Computed values

gas-phase ion-pair formation e⁻ + PH(iPr) → P(iPr)⁺ (rearranged) + H⁻ + e⁻ by B2GP-PLYP-D3(BJ)//ωB97X-D3(BJ) (remark: not checked against measurements) → thermochemical threshold Eth(0 K) 10.61 eV
gas-phase silylation ScCp2Cl + SiH4 → Sc(SiH3)Cp2 + HCl by PBE0-D3(BJ)//ωB97X-D3(BJ) (remark: not checked against measurements; the saddle lies below the separated products) → enthalpy of the singlet transition state relative to the separated reactants at 298 K 139.3 kJ/mol
Mo(CO)6 adsorbed on the Mo(110) surface by detailed balance with unit sticking on RPBE//rev-vdW-DF2 (remark: the same calculation in rev-vdW-DF2 missed its lab check on binding energies) → log10 of the rate constant for desorption in s⁻¹ at 200 °C -2.9, log10 of the rate constant for desorption in s⁻¹ at 300 °C 1.0, log10 of the rate constant for desorption in s⁻¹ at 400 °C 3.7
a-In–Ga–Zn–O with cation ratio In:Ga:Zn = 2:1:3, In atom (bonded to 6 O at 2.12 to 2.28 Å), defect-free, melt-quenched sample 1 by r²SCAN with semicore states (remark: such values missed their lab check, which had only other elements; a learned potential made the glass) → ¹¹⁵In C_Q -208 MHz
aqueous conversion of [Zr(NO2)(OH)3(H2O)2] (distorted octahedral, singlet, ligand bound by 1 O) to [Zr(NO2)(OH)3(H2O)3] (capped octahedral, singlet, ligand bound by 1 O), balanced by liquid water; ligand, in any protonation state: nitrite by ωB97M-V/SMD//B3LYP-D4 with no outer waters (remark: not checked against measurements) → standard-state Gibbs free energy change (25 °C) 24.3 kJ/mol
N2 on F- and NH-terminated β-Si3N4(0001) (6.0 and 6.0 per nm², respectively), molecular adsorption, coverage 0.67 nm⁻² by r²SCAN+rVV10 → smallest interatomic distance between non-bonded adsorbate N and surface H atoms 2.63 Å, largest N-N bond length change, adsorbed minus free molecule 0.000 Å
breakdown of CH2C(CH2)N already adsorbed on Ni/Si-terminated NiSi(111) into CH2CN* and CH2* by rev-vdW-DF2 (remark: this method missed its lab check; the surface itself rearranges) → activation energy from the adsorbed reactant 1.95 eV
perovskite SrTiO3:Y,Nb (1 Y_Ti + 1 Nb_Ti per 4 f.u.), minimum-energy configuration among those sampled, fully optimized, P1 symmetry, a ≤ b ≤ c in pseudocubic notation by PBEsol on r²SCAN+rVV10 geometries (remark: this method missed its lab check) → ε∞,aa 5.05, high-frequency dielectric constant along b 5.06, c-axis electronic dielectric constant 5.07
substitutional nitrogen impurity (N_O) in low-density (4.75 g cm⁻³) amorphous InGaZnO4, charge -1, as a nitride ion, with N bonded to Ga at 1.82 Å, In at 2.06 Å, In at 2.09 Å by DFT (r2SCAN) (remark: a learned potential made the glass) → harmonic frequency of the defect's highest localized mode with the host clamped 758 cm^-1, net atomic charge of that N from Bader analysis -1.60 e
MoSi2, [001] step on the (110) surface, C11b structure, unreconstructed, one layer high, from the vicinal (310) surface with terraces 4.5 Å wide by RPBE on rescaled PBEsol geometries (remark: the same calculation in r2SCAN+rVV10 missed its lab check) → step energy per repeat unit along the edge 1197 meV, step energy per unit length 151.6 meV/Å
amorphous Al2O3 film surface with an areal OH density of 7.2/nm², imidazole adsorbed, 1.11 nm² supercell by transition-state theory on optB88-vdW//r²SCAN+rVV10 (remark: not checked against measurements; one patch of a glass that a learned potential made; the slab has a lower form) → Arrhenius E_des for intact molecular desorption at 250 °C 1.45 eV, 150 °C rate constant for desorption as the intact molecule, as log10(k/s⁻¹) 0.0, 250 °C rate constant for desorption as the intact molecule, as log10(k/s⁻¹) 3.3, 350 °C rate constant for desorption as the intact molecule, as log10(k/s⁻¹) 5.5, 450 °C rate constant for desorption as the intact molecule, as log10(k/s⁻¹) 7.1
wurtzite AlN with 8.33% La on the cation sublattice, the La atoms occupying only every other basal plane, fully relaxed Al44La4N48 supercell, single-domain by DFT (LDA) (remark: the same calculation in r2SCAN+rVV10 missed its lab check) → 33 component of the piezoelectric strain tensor d 5.7 pm/V, 31 component of the piezoelectric strain tensor d -2.6 pm/V, 15 component of the piezoelectric strain tensor d -6.1 pm/V, effective thin-film piezoelectric constant d33,f, clamped in plane, along c 4.09 pm/V
monoclinic (P21/c) HfO2 with Ce on 12.5% of the cation sites, clamped to the polar phase's (111) plane at 0% biaxial strain, in its own lowest orientation, one quasi-random Hf28Ce4O64 cell by r²SCAN+rVV10 (remark: not checked against measurements; the monoclinic phase is strongly distorted) → εr^S (static, mean) 48.6, low-frequency clamped dielectric constant normal to the film, long axis at about 55° and twofold axis at about 55° to the normal, normal within its acute angle 32.5, tr(ε∞)/3 4.86, lowest principal static κ at fixed strain 18.1, ε2^S (static, ε1^S ≤ ε2^S ≤ ε3^S, principal values) 25.6, largest principal static dielectric constant at fixed strain 102.0
the gas-phase dissociation Nb(OEt)2 → Nb(OEt) + OEt by B2GP-PLYP-D3(BJ)//ωB97X-D3(BJ) (remark: not checked against measurements; a structure keeps a stray imaginary mode) → bond cleavage energy at 0 K 5.35 eV
BHOC(CF3)(CHC(CF3)(O)) on the (211) surface of rhodium by rev-vdW-DF2 (remark: some starts fell apart, so it may be short-lived) → d_min(B–Rh), adsorbate B to surface Rh 2.06 Å, d_min(H–Rh), adsorbate H to surface Rh 1.85 Å, d_min(C–Rh), adsorbate C to surface Rh 2.12 Å, d_min(O–Rh), adsorbate O to surface Rh 2.00 Å, B–H bond length in the adsorbate 1.52 Å, B–O bond length in the adsorbate 1.39 Å
O3 on clean TiN(100), coverage 0.86 per nm², reacted: split into 3 × O (on Ti), 2 O-O bonds opened by rev-vdW-DF2 (remark: the same calculation in r2SCAN+rVV10 missed its lab check; other products may be lower) → adsorption energy with surface reaction, referenced to the gas-phase molecule (exothermic negative) -9.51 eV
wurtzite Al0.75Sc0.25N with substitutional Zn (4.17% of cations) and substitutional O (4.17% of anions), single-domain, fully relaxed Al34Sc12Zn2N46O2 supercell, one special quasi-random structure by DFT (r2SCAN) (remark: the same calculation in r2SCAN+rVV10 missed its lab check) → 33 component of the piezoelectric strain tensor d 14.0 pm/V, 31 component of the piezoelectric strain tensor d -5.3 pm/V, 15 component of the piezoelectric strain tensor d -2.7 pm/V, effective thin-film piezoelectric constant d33,f, clamped in plane, along c 8.73 pm/V
(10-14) MgCl2 surface, reaction Mg(acac)* + Cl* + Hacac(g) → Mg(acac)2* + HCl(g) at a top Mg atom (originally bonded to 5 Cl), 1.56 nm² surface cell by r²SCAN+rVV10 (remark: not checked against measurements) → reaction energy of ligand uptake -0.26 eV
isolated Au atom on a single WSe2 layer by rev-vdW-DF2 (remark: the same calculation in r2SCAN+rVV10 missed its lab check on metal adatoms) → adsorption energy referenced to the isolated gas-phase atom (negative if bound) -0.866 eV
V_O near the a-ZrO2/a-Al2O3 interface, 5.4 Å inside amorphous ZrO2 from interface 1, site with 3 bonds to Zr, EF set at EV of amorphous ZrO2, exchange with O2 molecules by DFT (r2SCAN) (remark: one site in one model; a lower structure may be missing; not checked against measurements) → E^f (q = +2) -0.64 eV
Ru(0001) (bare) versus the hydroxylated monoclinic ZrO2(-111) surface (4.5 bridging OH groups per nm²), initial uptake of tricarbonyl(trimethylenemethane)ruthenium after the inhibitor acetylacetone (enol) (100 Pa; a full layer wherever it stays), under 10 Pa of precursor by transition-state theory on rev-vdW-DF2//r²SCAN+rVV10 (no better than guessing on published processes) (remark: this method missed its lab check on sticking probabilities; first steps on ideal surfaces, not a film's selectivity; this approach missed its lab check on selectivity; uptake on Ru(0001) is rough; uptake on ZrO2 may be too low) → base-10 logarithm of the uptake rate on Ru(0001) relative to ZrO2 at 150 °C 31.4, base-10 logarithm of the uptake rate on Ru(0001) relative to ZrO2 at 250 °C 25.3, base-10 logarithm of the uptake rate on Ru(0001) relative to ZrO2 at 350 °C 21.2
a-In–Ga–Zn–O with cation ratio In:Ga:Zn = 2:1:2, In atom (neighbours O at 2.11, 2.18, 2.18, 2.39, 2.40 and 2.44 Å; nearest metal Zn at 3.06 Å; 2.57 Å from the defect) at an O vacancy (charge +2; the missing O was bonded to 2 In, 1 Ga and 1 Zn; nearest metals Ga at 2.1 Å, Zn at 2.4 Å, In at 2.4 Å, In at 2.6 Å and Ga at 3.2 Å) by LAK on r²SCAN geometries (remark: such values missed their lab check, which had only other elements; a learned potential made the glass) → ¹¹⁵In C_Q -267 MHz, η (EFG) 0.70
TiTaN2 in I41/amd, Ru on Ti's site, an ordered alloy by DFT (r2SCAN) → partial charge on ruthenium from Bader analysis 0.13 e, local magnetic moment on Ru 0.0 Bohr magnetons, defect relaxation volume 5.7 Å^3, nearest Ru–N separation 1.93 Å, nearest Ru–Ti separation 2.50 Å
gas-phase reaction Rh(MeCp)(chd) → Rh(MeCp) + chd, chd: 1,3-cyclohexadiene by a collision-limit estimate on PBE0-D3(BJ) (remark: not checked against measurements) → maximum possible log10 k∞ at 200 °C, k∞ in s⁻¹ -15.7, maximum possible log10 k∞ at 300 °C, k∞ in s⁻¹ -9.3, maximum possible log10 k∞ at 400 °C, k∞ in s⁻¹ -4.8